DFT results

In3Al3SeSTe4 [Cm]
functional: HSE06+D3
excess enthalpy over a mechanical mixture of Cm In$_{3}$Al$_{3}$S$_{2}$Te$_{4}$ and Cm In$_{3}$Al$_{3}$Se$_{2}$Te$_{4}$: 0.386 meV atom⁻¹